First-principles data

| Crystal | Space group | System | Method | Remark | m_e* [mₑ] |
|---|---|---|---|---|---|
| SnGeS4 | P-42c, no. 112 | - | HSE | doubtful | 0.26 |
| SO2 | Aea2 | +2% uniaxial strain along [010], other dimensions held | r²SCAN+D3(BJ) | - | 2.49 |
| Ga2SeTe2 | Imm2, no. 44 | +0.75% strain applied along the [100] axis | GGA-PBEsol | doubtful | 0.27 |
| HgZn2Te3 | Cm, no. 8 | Cm atomic arrangement | r²SCAN | - | 0.07 |